First-principles data

formula & system & method & remark & result \\
\hline
amorphous Al$_2$O$_3$ film surface with an areal OH density of 7.2/nm² & reaction HexSH → C6H13S* + H* (by S-H scission; HexSH = hexanethiol), lateral cell area: 1.11 nm² & r2SCAN+rVV10 & one patch of a glass that a learned potential made; the slab has a lower form & q$_{Bader}$ of the reacting Al atom at the transition state 2.57 e; q$_{Bader}$ of the reacting O atom at the transition state -1.58 e; q$_{Bader}$ of the reacting S atom at the transition state -0.62 e; q$_{Bader}$ of the reacting H atom at the transition state 0.46 e \\
AlN(10$\bar{1}$0) with NH$_2$ on every surface Al and H on every surface N, one per atom & reaction N-H* + N-AlEt2* → (N)2AlEt* + C2H6 (later ligand exchange; following N-H* + AlEt3 → N-AlEt2* + C2H6; the grafted Al is bonded to one N and one NH2 of the surface), 0.93 nm² slab cell & r2SCAN+rVV10 & - & Bader charge of reacting Al (TS) 2.44 e; Bader charge of reacting C (TS) -0.54 e \\